Q: What does r²SCAN ΔSCF on r²SCAN+rVV10 geometries give for a C atom (in C3H9HfO3; bonded to 3 H and O; C-O 1.45 Å) of reacted Hf(OMe)4 (split into C3H9HfO3 (on O and Si) and CH3O (on Si)) on surface of dried amorphous SiO2, with exposed Si atoms under strain and 1.4 free OH per square nanometre (coverage 0.69 × 10¹⁴ cm⁻²) (remark: not checked against measurements; one small patch, and a learned potential made the glass; the surface is metastable, as it has a lower form; other products may be lower)?
A: The C 1s ΔBE vs. C bonded to 3 H and O in Hf(OMe)4 gas is 0.81 eV, the initial-state part of the C 1s shift (relative to C bonded to 3 H and O in gaseous Hf(OMe)4) is 1.44 eV and the final-state (screening) part of the C 1s shift (relative to C bonded to 3 H and O in gaseous Hf(OMe)4) is -0.63 eV.

Task: estimate the r²SCAN ΔSCF on r²SCAN+rVV10 geometries result for a C atom (in C8H20N2Si; bonded to 3 H and C; C-C 1.52 Å; one of 3 alike) of reacted SiH2(NHtBu)2 (split into C8H21N2Si (on Ru) and H (on Ru)) on bare (0001)-oriented ruthenium surface (coverage 0.63 × 10¹⁴ cm⁻²) (remark: not checked against measurements; other products may be lower).
Answer: core-level C 1s binding-energy shift (relative to C bonded to 3 H and C in gaseous SiH2(NHtBu)2, after adding the adsorbate-free surface's work function) -0.65 eV, initial-state part of the C 1s shift (relative to C bonded to 3 H and C in gaseous SiH2(NHtBu)2, after adding the adsorbate-free surface's work function) 1.56 eV and final-state (screening) part of the C 1s shift (relative to C bonded to 3 H and C in gaseous SiH2(NHtBu)2, after adding the adsorbate-free surface's work function) -2.21 eV